Within r²SCAN+U, KTlUCl₆ (P3̄1c) is found to have an electron DOS mass mde of 15 mₑ, an effective density of states in the conduction band at room temperature of 1.4e+21 per cm³, an energy offset of the next same-spin conduction band of 0.00 eV, an energy separation to the opposite-spin conduction band minimum of 0.93 eV, a hole eff. mass of 13 mₑ and a valence band DOS mass of 5.8 mₑ.